DFT results

When a surface Si atom (bonded to 3 N, and to Cl of the adsorbate; 0.3 Å below the adsorbate-free surface's top heavy atom) beside reacted SiHCl3 (split into Cl2HSi (on N and Si) and Cl (on Si)) on bare (0001)-oriented β-Si₃N₄ surface (coverage 0.67 × 10¹⁴ cm⁻²) is calculated with r2SCAN+rVV10 (remark: the surface is metastable, as it has a lower form; other products may be lower), the minimum bond distance r_min(Si–N) is 1.61 Å, the longest Si–N bond length is 1.77 Å and the Si(surface)-Cl(adsorbate) bond distance is 2.32 Å.